First-principles data

[r²SCAN+rVV10+SOC] kesterite-type Cu2ZnSnS4, +2.4% biaxial strain in the (001) plane: theoretical bandgap energy = 0.34 eV